Simulation summary

| Formula | Space group | Functional | Reflectance dip wavelength [nm] | dip reflectivity R_dip [%] |
|---|---|---|---|---|
| CaMo₆S₈ | #148 | DFT (r2SCAN) | 460 | 38 |
| SrPt | P63/mmc | DFT (r2SCAN) | 550 | 26 |
| Ta2Te3 | P21/m | r2SCAN+rVV10 | 520 | 35 |
| Mg₂InSb₂ | #164 | r2SCAN+rVV10 | 700 | 36 |
| Y₃Pd₂Ga₄ | #12 | DFT (r2SCAN) | 400 | 41 |
| Mg₂AgIn | #139 | DFT (r2SCAN) | 720 | 75 |
| RuAl₃ | #63 | DFT (r2SCAN) | 570 | 42 |
| CrFe | #67 | DFT (r2SCAN) | 470 | 59 |
| Hf₆ON₂ | #162 | DFT (r2SCAN) | 700 | 36 |
| Sr₂Zn₃AlSn₄ | #115 | DFT (r2SCAN) | 720 | 53 |
| Li₂AuSn₂ | #141 | DFT (r2SCAN) | 590 | 31 |
| TiMoS₃ | #11 | DFT (r2SCAN) | 570 | 33 |
| La₃FeSb | #221 | r2SCAN+rVV10 | 720 | 43 |
| Sc₃CuAg₂ | #123 | DFT (r2SCAN) | 510 | 31 |
| Rh₂HfAl | #139 | DFT (r2SCAN) | 440 | 36 |
| Mg₂Zr | #12 | DFT (r2SCAN) | 470 | 59 |